Task: estimate the r2SCAN+rVV10 result for a shorted capacitor of wurtzite Al0.67Sc0.33N (0001) between W(110) electrodes (6 cation planes thick, ordered alloy with zigzag chains of the rarer cation, bcc W strained to fit the film, abrupt single-domain model, at the interface that the polarization points toward) (remark: not checked against measurements).
Answer: areal density of Sc(film)–W(electrode) contacts 18.1 per nm², d_min(Sc_film–W_electrode) 2.79 angstrom and avg. contact length, film Sc to electrode W 3.52 angstrom